First-principles data

optB88-vdW gives SrCdAsI in R-3m a conduction-band effective mass of 0.12 m0.
rev-vdW-DF2 predicts that W₃Se₅S in Cm (remark: doubtful) has a conduction-band effective mass of 0.66 m0.
r2SCAN gives TiMnCoGe in F-43m a conduction-band effective mass of 2.25 m0.
r²SCAN+D3(BJ) predicts that CuBiSeTe in R-3m has a conduction-band effective mass of 0.12 m0.